Calculated properties

We ran r²SCAN on an O substitutional on N in hexagonal GaN (charge +1, C3v symmetry, local vibrational mode: the highest of 2, 2-fold degenerate, in a phonon gap) and found that its KE(defect O)/KE(mode) is 0.86.
When C on O's site next to interstitial H in α-quartz SiO2 [P3221] (charge -1, C1 symmetry, local vibrational mode: the highest of 2, mainly a stretch of C-H) is calculated with r²SCAN, the KE(defect H)/KE(mode) is 0.93, the KE(defect C)/KE(mode) is 0.07 and the vibration angle of the defect's H atom with respect to the c-axis is 83 deg.
When a pair made of a substitutional In atom and interstitial C in Si-I (charge -1, Cs symmetry, local vibrational mode: the 2nd highest of 3) is calculated with r²SCAN, the KE(defect C)/KE(mode) is 0.71, the kinetic energy fraction of the mode localized on a Si neighbor at 1.76 Å from the defect C is 0.19, the kinetic energy fraction of the mode localized on a Si neighbor at 1.78 Å from the defect C is 0.09 and the angular deviation from ⟨100⟩ of the motion of the carbon atom in the defect is 23 deg.
We ran r²SCAN on a pair made of a C substitutional on O and a Ga substitutional on Al in sapphire (Al2O3) (charge -2, C1 symmetry, local vibrational mode: the highest of 2) (remark: the structure may be metastable in r2SCAN) and found that its KE(defect C)/KE(mode) is 0.83, its fractional contribution to the kinetic energy of the mode from one aluminum atom located 1.88 Å from the defect carbon is 0.07 and its vibration angle of the defect's C atom with respect to the c-axis is 50 deg.